DFT results

| Crystal | Space group | Case | Theory | Remark | Result |
|---|---|---|---|---|---|
| CF(ads) on β-Si3N4(0001), surface termination 6.0 NH2/nm² + 6.0 NH/nm² | - | coverage 0.67 per nm², reacted: CH2NF (with NH2 from the surface, on Si) | rev-vdW-DF2//r²SCAN+rVV10 | not checked against measurements; other products may be lower | reactive chemisorption energy, gas-phase reference (negative = exothermic) -2.48 eV |
| Si(100)-(2×1):Cl with one Cl on each dimer atom | - | etch step (*O)2(*SiCl)SiCl + HCl(g) → (*O)2SiCl2 + *SiHCl (HCl breaking the Si-Si dimer bond; O inserted in two of its back bonds), in-plane supercell area: 1.18 nm2 | r²SCAN+rVV10 | not checked against measurements | binding energy of the reactant on the surface before reaction (negative if bound) -0.14 eV; product energy with respect to the separated reactants -0.73 eV |
| Al5Ni2Zr | I4/mmm, #139 | - | RPBE | not checked against measurements | ħ²ω_p² (Drude, E ∥ a) 19.9 eV²; (ħω_p,c)² 7.43 eV² |
| Si(001)-(2×1) with H on the surrounding sites and one subsurface Sb atom right under the reaction site | - | reaction Si2H6(g) → SiH3* + SiH3* (dissociative adsorption) at the two atoms of one dimer (bare Si and bare Si), 2.36 nm² simulation cell | RPBE//r²SCAN+rVV10 | not checked against measurements | pre-reaction adsorption energy, negative when bound 0.37 eV; E_rxn (product vs. separated reactants) -1.02 eV |
| GaN | - | V_Ga–O_N, lowest-energy structure taken separately for each charge | DD-r²SCAN | not checked against measurements | relaxation volume in charge state -2 with the Fermi level at the valence band maximum 2.4 Å³; trace of the relaxation volume tensor for q = -2, E_F at the CBM -9.7 Å³; dΔE_f/dε for (001) in-plane biaxial strain (positive in tension), q = -2, ε_F = 0 at the VBM -15 meV/%; lowest slope of formation energy vs. tensile strain among defect orientations, uniaxial stress along [100], charge -2, Fermi level at the valence band maximum -9 meV/%; maximum strain derivative of the defect formation energy over orientations, uniaxial tension along [100], charge state -2, Fermi level at the VBM 3 meV/% |
| a free-standing (100) film of 7 cation layers cut from antipolar orthorhombic (Pbca) Hf0.5Zr0.5O2 | - | indexed on a 10.0 × 5.2 × 5.1 Å cell, Hf and Zr in alternate planes, bare | HSE06 on r²SCAN+rVV10 geometries | not checked against measurements; the k-mesh can miss a band edge | χ (from bulk CBM, face with higher E_vac) 3.05 eV; electron affinity (EA) based on the bulk conduction band edge, on the side where the vacuum level is lower 2.91 eV |
| gas-phase reaction CdH2 → CdH + H | - | - | r²SCAN-D4//PBE0-D3(BJ) | - | DH_298 (bond dissociation enthalpy) 292.0 kJ mol⁻¹ |
| monoclinic Ga2O3 | - | point defect As_Ga, lowest-energy structure taken separately for each charge | HSE06 hybrid DFT | its two charges lie on unlike sites or axes; not checked against measurements | Fermi level above E_V at which the stable charge state changes between +2 and 0, for a hydrostatic volume change of -1.5% 3.193 eV; Fermi level above E_V at which the stable charge state changes between +2 and 0, for a hydrostatic volume change of +1.5% 3.064 eV; (+2/0) charge transition level above the VBM at -2% biaxial strain in the (001) plane 3.254 eV; (+2/0) charge transition level above the VBM at +2% biaxial strain in the (001) plane 2.912 eV; CTL (+2/0) referenced to the valence band edge at -1% strain, uniaxial loading along [100] 3.143 eV; CTL (+2/0) referenced to the valence band edge at +1% strain, uniaxial loading along [100] 3.113 eV |
| an adlayer of atomic C on Si-terminated tetragonal MoSi2(112) | - | 1.24 nm² cell | r²SCAN+rVV10//rev-vdW-DF2 | not checked against measurements; the surface itself rearranges; at best metastable in rev-vdW-DF2 | average formation energy per adsorbate at a coverage of 8.1 nm⁻², relative to gas-phase CH4 and H2 2.58 eV |
| polar o-phase (Pca21) HfO2 (010) film with 6 layers of metal ions and vacuum on both sides | - | polarization along c, NH3 adsorbed on both sides, 2 per side per 26 Å² surface cell | one-shot HSE06 on r²SCAN+rVV10 orbitals and geometries | not checked against measurements | E_surf (mean of both faces, relative to the crystal and free NH3 at 0 K) 0.80 J m-2; energy measured from the monoclinic (P21/c) bulk and a reservoir of free NH3 at 0 K 289.7 meV per cation; E_rel of the parent crystal (reference: bulk monoclinic P21/c) 71.9 meV per cation; ΔE_ads per NH3 vs. the bare slab (exothermic if negative) -0.935 eV |
| single SH-for-Se substitution in freestanding 1L InSe | - | - | r²SCAN+rVV10 | depends on the cell's size; one charge is never the lowest in HSE06 (negative U); such values missed their lab check | (0/−) CTL above the VBM 1.18 eV; (0/−) CTL below the CBM 0.89 eV; position of the 0/-1 defect transition level relative to E_vac -5.09 eV |
| gaseous BCl2(OMe) | - | name: dichloro(methoxy)borane | binary-encounter-Bethe (BEB) theory on Hartree-Fock orbitals with an ωB97M-V threshold | not checked against measurements | ionization rate constant K_iz for Maxwellian electrons at T_e = 2 eV 1.2e-16 m³/s; ionization rate constant K_iz for Maxwellian electrons at T_e = 3 eV 1.4e-15 m³/s; ionization rate constant K_iz for Maxwellian electrons at T_e = 5 eV 1.1e-14 m³/s; ionization rate constant K_iz for Maxwellian electrons at T_e = 10 eV 6.9e-14 m³/s |
| F on O's site in amorphous In-Ga oxide (In:Ga = 2:1) | - | at an O site originally bonded to Ga at 1.81 Å, In at 2.14 Å, In at 2.28 Å | HSE06 hybrid DFT | a learned potential made the glass; not checked against measurements; one site in one model | (+/−) CTL below the CBM -1.57 eV |
| amorphous silicon oxycarbide with 9% C and no H (modelled as Si42C10O64) | - | reaction Si-C + H2O → Si-OH + H-C of one molecule with one Si-C bond, at one 1.87 Å bond picked as typical, with the attacked Si bonded to 2 O and 2 C, and the leaving C to 4 Si at angles of 101°, 105° and 127° to the bond | transition-state theory on r²SCAN+rVV10 | not checked against measurements; the glass is a bond-switching model; no tunnelling or back reaction | pre-exponential factor including the ZPE term at 900 °C (log10 of the value in s⁻¹) 12.9 |
| the gas-phase dissociation CH2CHO → CHCHO + H | - | parent molecule: vinoxy radical | r²SCAN-D4//ωB97X-D3(BJ) | not checked against measurements; a species has a lower, rearranged form | bond dissociation energy at 0 K 4.54 eV |
| monoclinic ZrO2, space group P21/c, with Gd on 3.12% and Nb on 3.12% of cation sites | - | σ = 0, single SQS configuration, Zr30GdNbO64 | r²SCAN+rVV10 | - | mean atomic charge of Gd from Bader analysis 2.20 e; mean atomic charge of Zr from Bader analysis 2.68 e; mean atomic charge of Nb from Bader analysis 2.87 e; mean atomic charge of O from Bader analysis -1.34 e |